DFT results

HSEsol run on 4H-SiC (P63mc), B on Si's site, in its lowest form at each charge (remark: not checked against measurements) finished: Ω_rel at q = 0 = -4.6 Å3, biaxial strain coefficient of the formation energy, (001) plane, tensile strain positive, charge state q = 0 = 119 meV/%, dE_f/dε for uniaxial stress ∥ [100] (ε > 0 in tension, q = 0, min. over orientations) = 42 meV/%, strain derivative of the defect formation energy for uniaxial stress along [100] (tensile strain positive), charge state 0, maximum over defect orientations = 56 meV/%